Calculated properties

rev-vdW-DF2 run on layer of adsorbed CN on Si-terminated TiSi(210) (lattice parameters b < c < a), in-plane cell area 0.97 nm² finished: work function at a coverage of 4.1 per nm² = 6.21 eV, mean Bader charge per adsorbate at 4.1 per nm² = -0.94 e, work function at a coverage of 6.2 per nm² = 6.21 eV, mean Bader charge per adsorbate at 6.2 per nm² = -1.04 e, work function at a coverage of 8.2 per nm² = 6.72 eV, mean Bader charge per adsorbate at 8.2 per nm² = -1.00 e
r²SCAN+rVV10 run on hydrogen-modified NiSi(010) (initially bare, 10.6 adsorbed H/nm², Pnma indexing with b as the smallest lattice constant), surface area of 1.13 nm² per cell (remark: a rebuilt layer, which a real surface needn't reach; the starting surface has a lower form) finished: electronic work function = 4.82 eV, work function change upon surface modification = 0.04 eV
rev-vdW-DF2 run on single Nb atom on freestanding 1H-NbS2 monolayer with an S divacancy formed by removing the top and bottom S atoms of one column, landing site, 46 atoms in the sheet supercell finished: WF, atom side = 5.78 eV
RPBE on rescaled r²SCAN geometries run on Ir (space group Fm-3m, No. 225), free-standing (110) slab, 0.68 nm thick,, slab of 5 atomic layers, ordered N adlayer (9.5 atoms/nm²) on the top surface (remark: this method missed its lab check on elements' work functions) finished: average work function of the top and bottom surfaces = 4.93 eV
RPBE on rescaled r²SCAN geometries run on Ru-Al compound RuAl (space group Pm-3m, No. 221), free-standing wire, 1.17 nm across and running along [100],, 24 atoms/cell, cell formula Al12Ru12 (remark: this method missed its lab check on elements' work functions) finished: workfunction ϕ = 4.29 eV
r²SCAN+rVV10 run on one Ca adatom on free-standing graphene with a V2(H)4 divacancy, i.e. one H bonded to each of the 4 rim atoms, landing site, 74 atoms in the sheet supercell finished: WF, atom side = 3.14 eV
rev-vdW-DF2 run on Al(CH3) on Al-terminated theta-CuAl2(001), in-plane cell area 1.46 nm² (remark: the surface itself rearranges; lies above a mixture of thinner and denser layers in rev-vdW-DF2) finished: work function at a coverage of 2.7 per nm² = 4.46 eV, mean Bader charge per adsorbate at 2.7 per nm² = 0.24 e, work function at a coverage of 4.1 per nm² = 4.37 eV, mean Bader charge per adsorbate at 4.1 per nm² = 0.31 e
rev-vdW-DF2//r²SCAN+rVV10 run on Al(110) + 4.4 F/nm² (adsorbed on the bare surface), surface area of 0.90 nm² per cell (remark: a rebuilt layer, which a real surface needn't reach; r2SCAN+rVV10 missed its lab check on level shifts) finished: electronic work function = 5.04 eV, work function change upon surface modification = 0.78 eV
r²SCAN run on NbSi2 (space group P6222), free-standing 0.66 nm thick (0001) film, 3 atomic layers (remark: this method missed its lab check on elements' work functions) finished: workfunction ϕ = 3.99 eV
rev-vdW-DF2 run on adlayer of atomic N on N-terminated ε-TaN(10-11), in-plane cell area 1.12 nm² (remark: the surface itself rearranges) finished: work function at a coverage of 7.1 per nm² = 5.77 eV, mean Bader charge per adsorbate at 7.1 per nm² = -1.26 e, work function at a coverage of 10.7 per nm² = 5.72 eV, mean Bader charge per adsorbate at 10.7 per nm² = -1.10 e
r²SCAN run on PtSi (space group Pnma), free-standing 1.08 nm thick (010) film, 6 atomic layers (remark: this method missed its lab check on elements' work functions) finished: workfunction ϕ = 4.99 eV
RPBE//r²SCAN+rVV10 run on initially bare Ag(111), after adsorbing 1.2 Cl per nm², 0.86 nm² cell (remark: r2SCAN+rVV10 missed its lab check on level shifts) finished: electronic work function = 4.64 eV, work function change upon surface modification = 0.38 eV
RPBE on rescaled r²SCAN geometries run on Al3Ti (space group I4/mmm), free-standing 0.79 nm thick (101) film, D022 structure, 9 atomic layers, both faces Al-terminated and cut 0.87 Å above the next Al layer (remark: this method missed its lab check on elements' work functions) finished: workfunction ϕ = 3.95 eV
rev-vdW-DF2 run on CoSi2(110) with a mixed Co/Si surface termination, covered by an acac adlayer, 1.62 nm² cell, acac: acetylacetonate (remark: lies above a mixture of thinner and denser layers in rev-vdW-DF2) finished: work function at a coverage of 4.3 per nm² = 2.90 eV, mean Bader charge per adsorbate at 4.3 per nm² = -0.95 e
rev-vdW-DF2 run on layer of SiCl adsorbed on the molybdenum/silicon-terminated (110) face of tetragonal-phase MoSi2, in-plane cell area 1.25 nm² finished: work function at a coverage of 7.2 per nm² = 5.45 eV, mean Bader charge per adsorbate at 7.2 per nm² = -0.09 e, work function at a coverage of 8.0 per nm² = 5.38 eV, mean Bader charge per adsorbate at 8.0 per nm² = -0.03 e
r²SCAN run on W (space group Im-3m), free-standing 1.28 nm diameter [110] nanowire, 36 atoms per repeat (remark: this method missed its lab check on elements' work functions; magnetic here, unlike the bulk, perhaps spuriously) finished: workfunction ϕ = 4.23 eV
RPBE on rescaled PBEsol geometries run on Pt (space group Fm-3m), free-standing 0.78 nm thick (100) film, 4 atomic layers (remark: this method missed its lab check on elements' work functions) finished: workfunction ϕ = 5.48 eV
RPBE//r²SCAN+rVV10 run on Au(100) + 5.9 Br/nm² (adsorbed on the bare surface), surface area of 1.34 nm² per cell (remark: r2SCAN+rVV10 missed its lab check on level shifts) finished: electronic work function = 5.59 eV, work function change upon surface modification = 0.74 eV
rev-vdW-DF2 run on chd (1,3-cyclohexadiene) adsorbed on Ru(10-15), 1.35 nm² cell, chd: 1,3-cyclohexadiene finished: work function at a coverage of 0.7 per nm² = 4.37 eV, mean Bader charge per adsorbate at 0.7 per nm² = -0.26 e, work function at a coverage of 1.5 per nm² = 3.96 eV, mean Bader charge per adsorbate at 1.5 per nm² = -0.30 e, work function at a coverage of 3.0 per nm² = 3.82 eV, mean Bader charge per adsorbate at 3.0 per nm² = -0.43 e
r²SCAN+rVV10 run on Mo(110), with half a layer of O in threefold hollows (2×1), surface area of 1.12 nm² per cell finished: electronic work function = 5.17 eV
rev-vdW-DF2 run on adlayer of atomic Si on Si-terminated C49-TiSi2(021) (axes a < c < b), in-plane cell area 1.36 nm² (remark: lies above a mixture of thinner and denser layers in rev-vdW-DF2) finished: work function at a coverage of 5.9 per nm² = 4.96 eV, mean Bader charge per adsorbate at 5.9 per nm² = -0.02 e, work function at a coverage of 7.4 per nm² = 4.96 eV, mean Bader charge per adsorbate at 7.4 per nm² = -0.06 e, work function at a coverage of 9.6 per nm² = 4.77 eV, mean Bader charge per adsorbate at 9.6 per nm² = -0.07 e
rev-vdW-DF2 run on SiH-covered Si-terminated Mo5Si3(110), in-plane cell area 1.01 nm² (remark: at best metastable in rev-vdW-DF2; lies above a mixture of thinner and denser layers in rev-vdW-DF2) finished: work function at a coverage of 14.9 per nm² = 4.35 eV, mean Bader charge per adsorbate at 14.9 per nm² = -0.03 e
r²SCAN+rVV10 run on pseudomorphic Ta on Pd(100), 3 monolayers (remark: the program warned about an electronic state; the slab's magnetism may be an artefact) finished: electronic work function (EWF) = 4.99 eV, nearest-neighbour distance between first-layer atoms and substrate Pd atoms = 2.79 angstrom, Bader partial charge per atom in the first layer = 0.49 e, layer-resolved Hirshfeld spin moment per atom of the top layer, absolute value = 0.01 μ_B, d-band center of the top layer relative to the Fermi level = 1.10 eV
RPBE on rescaled r²SCAN geometries run on RhAl (space group Pm-3m), free-standing 0.63 nm thick (110) film, 3 atomic layers, with 8 H atoms/nm² adsorbed in an ordered layer on the top face (remark: this method missed its lab check on elements' work functions) finished: average work function of the top and bottom surfaces = 4.70 eV
r²SCAN+rVV10 run on S-adsorbed NiAl(110) (θ = 17.3 S/nm², initially adsorbate-free surface), surface area of 0.92 nm² per cell (remark: a rebuilt layer, which a real surface needn't reach; r2SCAN+rVV10's magnetism here may be an artefact; this method missed its lab check on level shifts) finished: electronic work function = 5.59 eV, work function change upon surface modification = 0.72 eV
rev-vdW-DF2//r²SCAN+rVV10 run on H-adsorbed TiN(100) (θ = 22.4 H/nm², initially adsorbate-free surface), surface area of 0.71 nm² per cell (remark: a rebuilt layer, which a real surface needn't reach) finished: electronic work function = 2.79 eV, work function change upon surface modification = -0.40 eV
RPBE on rescaled r²SCAN geometries run on TaAs (tantalum arsenide) (space group I41md, No. 109), free-standing wire, 1.24 nm across and running along [100],, 24 atoms/cell, cell formula Ta12As12 (remark: this method missed its lab check on elements' work functions; partly reconstructed from the ideal cut) finished: workfunction ϕ = 4.14 eV
RPBE on rescaled r²SCAN geometries run on Cu (space group Fm-3m, No. 225), free-standing wire, 1.15 nm across and running along [110],, 23 atoms per period (remark: this method missed its lab check on elements' work functions) finished: workfunction ϕ = 4.35 eV
rev-vdW-DF2 run on adlayer of CoCp on Co(0001), in-plane cell area 1.33 nm² (remark: at best metastable in rev-vdW-DF2) finished: work function at a coverage of 3.8 per nm² = 4.15 eV, mean Bader charge per adsorbate at 3.8 per nm² = -0.20 e
rev-vdW-DF2 run on CHC/RhSi(011) adlayer system with Si termination (MnP-type, b < a < c), in-plane cell area 1.58 nm² finished: work function at a coverage of 8.8 per nm² = 3.77 eV, mean Bader charge per adsorbate at 8.8 per nm² = -0.59 e, work function at a coverage of 10.1 per nm² = 3.67 eV, mean Bader charge per adsorbate at 10.1 per nm² = -0.55 e
r²SCAN+rVV10 run on free-standing graphene with a single C vacancy, sheet supercell, N_atoms = 71 finished: work function = 4.51 eV
r²SCAN run on Mo3Al (space group Pm-3n), free-standing 0.42 nm diameter [111] nanowire, 8 atoms per repeat, as Al2Mo6 (remark: this method missed its lab check on elements' work functions; partly reconstructed from the ideal cut; magnetic here, unlike the bulk, perhaps spuriously; counted from a Fermi level inside its gap) finished: workfunction ϕ = 3.81 eV